Simulation summary

PET-OMat-S (machine-learned potential) run on MgY2SnN4 (I-42m) finished: lowest ω_opt(Γ) (< 0 if imaginary) = 159.5 cm^-1
rVV10 run on SnPbSi₂Te₆ (P312) finished: lowest ω_opt(Γ) (< 0 if imaginary) = 14.31 cm^-1
PET-MAD-S 1.6 (machine-learned potential) run on BaAsF (Cmcm), (001) plane strained biaxially by +2%, remaining dimensions unchanged finished: lowest ω_opt(Γ) (< 0 if imaginary) = 63.69 cm^-1
HISS run on Sc2AgIn (Fm-3m) finished: lowest ω_opt(Γ) (< 0 if imaginary) = 78.23 cm^-1
hybrid DFT (HSE06) run on BaSrZnP₂ (barium strontium zinc phosphide) (Cmc2₁) finished: lowest ω_opt(Γ) (< 0 if imaginary) = 64.09 cm^-1
hybrid DFT (HSE06) run on InGa₃N₃Sb (Pm) finished: lowest ω_opt(Γ) (< 0 if imaginary) = 71.61 cm^-1
DFT (PBEsol) run on AlBN2 (R3m), +1% biaxial strain in the (0001) plane finished: lowest ω_opt(Γ) (< 0 if imaginary) = 300.8 cm^-1, mean phonon thermal conductivity κph at a temperature of 300 K = 19.08 W/m·K, κ_lat ⊥ c at 300 K = 14.16 W/m·K, lattice thermal conductivity κL along c at 300 K = 28.91 W/m·K, isotopically pure lattice thermal conductivity κ_pure at 300 K, averaged over x, y and z = 19.24 W/m·K
DFT (PBEsol) run on BaAu₂O₄ (barium gold oxide) (I4₁/a), +1.2% strain applied along the [001] axis finished: lowest ω_opt(Γ) (< 0 if imaginary) = 85.50 cm^-1, average high-frequency dielectric constant = 6.389, zero-frequency electronic refractive index (directional average) = 2.528
DFT (PBEsol) run on IrInS (iridium indium sulfide) (Pmn2₁) finished: lowest ω_opt(Γ) (< 0 if imaginary) = 68.02 cm^-1
SevenNet-0 (machine-learned potential) run on HfNiBi (F-43m), -1.5% biaxial strain in the (110) plane finished: lowest ω_opt(Γ) (< 0 if imaginary) = 118.5 cm^-1
DFT (r2SCAN) run on Ca₂AuCuP₂ (calcium gold copper phosphide) (P6̄m2) finished: lowest ω_opt(Γ) (< 0 if imaginary) = 74.88 cm^-1
DFT (r2SCAN) run on intermetallic Zr₂VMo₂ (R3̄m) finished: lowest ω_opt(Γ) (< 0 if imaginary) = 145.3 cm^-1
DFT (r2SCAN) run on AgAlSiS₄ (I4̄) finished: lowest ω_opt(Γ) (< 0 if imaginary) = 66.64 cm^-1, mean phonon thermal conductivity κph at a temperature of 300 K = 2.706 W/m·K, κ_lat ⊥ c at 300 K = 2.772 W/m·K, lattice thermal conductivity κL along c at 300 K = 2.572 W/m·K, isotopically pure lattice thermal conductivity κ_pure at 300 K, averaged over x, y and z = 2.717 W/m·K
PET-OMat-S (machine-learned potential) run on Sr₃Ag₂Cu₂P₄ (strontium silver copper phosphide) (P3̄m1) finished: lowest ω_opt(Γ) (< 0 if imaginary) = 36.32 cm^-1
hybrid DFT (HSE06) run on dimanganese boride (Mn₂B) (I4/mcm), under 8 GPa pressure finished: lowest ω_opt(Γ) (< 0 if imaginary) = -49.98 cm^-1
PET-OMat-S (machine-learned potential) run on Ag5Ge (C2/m) finished: lowest ω_opt(Γ) (< 0 if imaginary) = 57.89 cm^-1
DFT (PBEsol) run on 2H-YCuO₂ (P6₃/mmc), +0.8% strain applied along the [0001] axis finished: lowest ω_opt(Γ) (< 0 if imaginary) = 40.29 cm^-1, average high-frequency dielectric constant = 5.058, zero-frequency electronic refractive index (directional average) = 2.249, optical birefringence (extraordinary minus ordinary) = -0.126
MACE-MPA-0 (machine-learned potential) run on Cr2MoVN4 (P3m1), +2.4% biaxial strain in the (0001) plane finished: lowest ω_opt(Γ) (< 0 if imaginary) = 114.2 cm^-1
DFT (PBEsol) run on intermetallic TaNbZn (P4/nmm) finished: lowest ω_opt(Γ) (< 0 if imaginary) = 48.83 cm^-1
optB88-vdW run on ordered Cd₀.₅Zn₀.₅GeBi₂ (I4̄) finished: lowest ω_opt(Γ) (< 0 if imaginary) = 25.15 cm^-1
optB88-vdW run on titanium diselenide (TiSe₂) (P6₃mc) finished: lowest ω_opt(Γ) (< 0 if imaginary) = 27.31 cm^-1
BEEF-vdW run on intermetallic Nb₂Co (I4/mcm) finished: lowest ω_opt(Γ) (< 0 if imaginary) = 135.6 cm^-1
hybrid DFT (HSE06) run on MgZnSi2Sb3P (P1), -0.8% uniaxial strain along [001] finished: lowest ω_opt(Γ) (< 0 if imaginary) = 61.53 cm^-1
hybrid DFT (HSE06) run on ordered RbCl₀.₂₅Br₀.₇₅ (Pm3̄m), +2.4% strain applied along the [110] axis finished: lowest ω_opt(Γ) (< 0 if imaginary) = 32.84 cm^-1